Calculated properties

SevenNet-l3i5 (machine-learned potential) run on orthorhombic NiCuZn2 (space group Pmmm, no. 47), neutral vacancy on the Ni sublattice, relative to the pure elements, supercell of 32 atoms finished: energy of formation = 0.76 eV